At the r2SCAN+rVV10 level, VO(OiPr)3 adsorbed on bare Cu(111) (coverage 0.67 per nm², intact) shows a shortest bond from adsorbate O to surface Cu of 2.20 Å, a largest change in C-O bond length on adsorption of 0.029 Å and a largest change in V-O bond length on adsorption of 0.021 Å.